α-plumbous oxide, -1.5% biaxial strain parallel to (001), zero out-of-plane strain; PBE+D3(BJ); E(ε) − E(0): 4.088 meV atom⁻¹; mean in-plane normal stress in the tension-positive convention: -2.134 GPa
β-tridymite silicon(IV) oxide (space group P63/mmc, #194), (0001)-plane biaxial strain: -1.2%; PET-OMat-S+D3(BJ) (machine-learned potential); E(ε) − E(0): 4.329 meV atom⁻¹; mean in-plane normal stress in the tension-positive convention: -3.396 GPa
Ge4SiSn3 (space group P3m1, #156), (11-20)-plane biaxial strain: -1.2%; GGA-PBEsol; E(ε) − E(0): 3.243 meV atom⁻¹; mean in-plane normal stress in the tension-positive convention: -1.564 GPa
tetragonal zirconium oxide sulfide (space group P4/nmm, #129), (001)-plane biaxial strain: +1.5%; PET-OMat-S (machine-learned potential); E(ε) − E(0): 5.744 meV atom⁻¹; mean in-plane normal stress in the tension-positive convention: 4.420 GPa